Computed values

Q: What does r²SCAN ΔSCF on r²SCAN+rVV10 geometries give for a surface Pt atom (bonded to 9 Pt, and to W of the adsorbate; 0.1 Å above the adsorbate-free surface's top heavy atom; one of 3 alike) beside the adsorbed product of the step WCl5 → WCl4* + Cl* on bare Pt(111) (coverage 0.94 per nm²) (remark: its lab check passed, but had no case like this; the program warned about the relaxation's electronic state; the product may have lower forms)?
A: The Pt 4f7/2 binding energy (referenced to the Fermi level, calibrated to one measured line) is 71.33 eV, the ΔBE(Pt 4f7/2) vs. the substrate peak is 0.27 eV, the initial-state component of the Pt 4f7/2 binding energy shift with respect to the substrate line is -0.02 eV and the Pt 4f7/2 final-state shift vs. the substrate line is 0.29 eV.